DFT results

[r2SCAN+rVV10] HfO2 (orthorhombic, Pca21, polar) with 6.25% of the anions replaced by S, Hf32O60S4 cell at its equilibrium lattice parameters (remark: not checked against measurements): mean optical permittivity = 5.15
[r2SCAN] nitrogen- and hydrogen-codoped monoclinic HfO2, space group P21/c, with N on 1.56% and H on 1.56% of anion sites, Hf32O62NH cell at its equilibrium lattice parameters (remark: not checked against measurements): mean optical permittivity = 4.60
[LDA] monoclinic (P21/c) HfO2 with La on 12.5% of the cation sites, Si on 6.25% of the cation sites and compensating vacancies on 3.12% of the O sites, stress-free, one quasi-random Hf26La4Si2O62 cell (remark: not checked against measurements; a more distorted form of the stress-free monoclinic phase is lower): mean optical permittivity = 4.80
[HSE06] monoclinic (P21/c) Hf0.5Zr0.5O2 with Sc on 9.38% of the cation sites and V on 9.38% of the cation sites, stress-free, one quasi-random Hf13Zr13Sc3V3O64 cell (remark: not checked against measurements): mean optical permittivity = 4.55
[LDA] monoclinic (P21/c) ZrO2 with La on 6.25% of the cation sites, Sc on 6.25% of the cation sites and compensating vacancies on 3.12% of the O sites, stress-free, one quasi-random Zr28La2Sc2O62 cell (remark: not checked against measurements): mean optical permittivity = 5.19
[r2SCAN+rVV10] vacancy-compensated P42/nmc ZrO2 with 6.25 cation% Al and 1.56% of the O sites empty (dopants filling adjacent cation layers in sequence, layer normal along c of the polar phase), Zr30Al2O63 cell at its equilibrium lattice parameters (remark: not checked against measurements): mean optical permittivity = 4.98
[r2SCAN] tetragonal (P42/nmc) ZrO2 with Y on 12.5% of the cation sites and compensating vacancies on 3.12% of the O sites, clamped to the polar phase's (001) plane at -2% biaxial strain, in its own lowest orientation, one quasi-random Zr28Y4O62 cell (remark: not checked against measurements): mean optical permittivity = 4.92
[r2SCAN] monoclinic (P21/c) ZrO2 with Y on 3.12% of the cation sites, Gd on 3.12% of the cation sites and compensating vacancies on 1.56% of the O sites, stress-free, one quasi-random Zr30YGdO63 cell (remark: not checked against measurements): mean optical permittivity = 4.76
[PBEsol] monoclinic HfO2, space group P21/c, with Sr on 6.25% and W on 6.25% of cation sites, zero stress, one Hf28Sr2W2O64 special quasirandom structure (SQS) (remark: not checked against measurements): mean optical permittivity = 5.09
[PBEsol] ZrO2 (polar orthorhombic, No. 29) doped with Mg and Mo on 6.25% and 6.25% of the cation sites respectively, zero stress, one Zr28Mg2Mo2O64 special quasirandom structure (SQS) (remark: not checked against measurements): mean optical permittivity = 5.68
[r2SCAN+rVV10] Pca2₁ Hf0.5Zr0.5O2 with 6.25% Y on cation sites and 3.12% H on anion sites, zero stress, one Hf15Zr15Y2O62H2 special quasirandom structure (SQS) (remark: not checked against measurements): mean optical permittivity = 4.86
[PBEsol] Hf0.5Zr0.5O2 (tetragonal, P42/nmc) with 1.56% of the anions replaced by S, zero stress, one Hf16Zr16O63S special quasirandom structure (SQS) (remark: not checked against measurements; the tetragonal cell is distorted, and is tetragonal only on average; the atoms moved further after the cell was relaxed, which leaves some stress): mean optical permittivity = 5.40
[r2SCAN] Hf0.5Zr0.5O2 (polar orthorhombic, No. 29) doped with Y and P on 3.12% and 3.12% of the cation sites respectively, zero stress, one Hf15Zr15YPO64 special quasirandom structure (SQS) (remark: not checked against measurements): mean optical permittivity = 4.77
[r2SCAN] polar orthorhombic (Pca21) HfO2 with Sc on 12.5% of the cation sites and W on 6.25% of the cation sites, stress-free, one quasi-random Hf26Sc4W2O64 cell (remark: not checked against measurements): mean optical permittivity = 4.84
[r2SCAN+rVV10] monoclinic ZrO2, space group P21/c, with Ge on 3.12% and Sn on 3.12% of cation sites, zero stress, one Zr30GeSnO64 special quasirandom structure (SQS) (remark: not checked against measurements): mean optical permittivity = 4.84
[PBEsol] monoclinic (P21/c) Hf0.5Zr0.5O2 with Ca on 3.12% of the cation sites and Ta on 6.25% of the cation sites, stress-free, one quasi-random Zr15Hf14Ta2CaO64 cell (remark: not checked against measurements): mean optical permittivity = 5.16
[r2SCAN] HfO2 (polar orthorhombic, No. 29) doped with Ca and Ta on 6.25% and 12.5% of the cation sites respectively, zero stress, one Hf26Ta4Ca2O64 special quasirandom structure (SQS) (remark: not checked against measurements; the atoms moved further after the cell was relaxed, which leaves some stress): mean optical permittivity = 4.76
[HSE06] Se-doped monoclinic HfO2 (P21/c) with Se on 1.56% of anion sites, Hf32O63Se cell at its equilibrium lattice parameters (remark: not checked against measurements): mean optical permittivity = 4.40
[r2SCAN] monoclinic (P21/c) HfO2 with Y on 3.12% of the cation sites and P on 3.12% of the cation sites, stress-free, one quasi-random Hf30YPO64 cell (remark: not checked against measurements): mean optical permittivity = 4.43
[LDA] m-Hf0.5Zr0.5O2 (space group P21/c) with substitutional Al at 6.25% of cation sites and F at 3.12% of anion sites, zero stress, one Hf15Zr15Al2O62F2 special quasirandom structure (SQS) (remark: not checked against measurements): mean optical permittivity = 4.97
[r2SCAN+rVV10] m-phase Hf0.25Zr0.75O2 (P21/c) with a silicon content of 6.25% of all cations, zero stress, one Zr23Hf7Si2O64 special quasirandom structure (SQS) (remark: not checked against measurements): mean optical permittivity = 4.68
[LDA] HfO2 (polar orthorhombic, No. 29) doped with Sr and W on 3.12% and 3.12% of the cation sites respectively, zero stress, one Hf30SrWO64 special quasirandom structure (SQS) (remark: not checked against measurements): mean optical permittivity = 5.23
[r2SCAN] t-Hf0.5Zr0.5O2 (space group P42/nmc) co-doped with 12.5% La and 6.25% Ti on cation sites plus 3.12% compensating V_O per O site, zero stress, one Hf13Zr13La4Ti2O62 special quasirandom structure (SQS) (remark: not checked against measurements; the tetragonal cell is distorted, and is tetragonal only on average): mean optical permittivity = 4.87
[PBEsol] O-deficient, Ho-doped monoclinic Hf0.5Zr0.5O2 (P21/c), 12.5% of cation sites holding Ho and 3.12% of O sites empty for charge neutrality, zero stress, one Hf14Zr14Ho4O62 special quasirandom structure (SQS) (remark: not checked against measurements): mean optical permittivity = 4.97